First-principles data

crystal & system & method & remark & result \\
\hline
decomposition of SiHCH3* into SiCH3* and H* over the Mo/Si-terminated (110) facet of MoSi2 in its tetragonal phase & - & r2SCAN+rVV10//rev-vdW-DF2 & the same calculation in rev-vdW-DF2 missed its lab check; no saddle was found on the path; the top lies below the separated reactants or products & E_max(proposed path) − E(adsorbed reactant) 0.08 eV \\
dissociation of adsorbed SiH2I2 into adsorbed SiHI2 and adsorbed H on the Si-terminated (011) surface of MnP-type RhSi (b < a < c setting) precovered with 8.8 Cl per nm² & surface cell area 1.58 nm² & r2SCAN+rVV10//rev-vdW-DF2 & the same calculation in rev-vdW-DF2 missed its lab check on clean surfaces' barriers; no saddle, and the path may rise further & E_max(proposed path) − E(adsorbed reactant) 0.58 eV; peak energy of the proposed pathway relative to the adsorbed products at infinite separation 1.58 eV \\